First-principles data

Compound & Space group & Case & Functional & Migration barrier for interstitial Ag along the easiest path, by HSE06 [eV] \\
\hline
CdZn3Se4 & P-43m & ion: Ag, by: interstitial, directions: 1 & a search for hops corrected in HSE06 (with a learned potential, which alone relaxed some or all structures) & 0.28 \\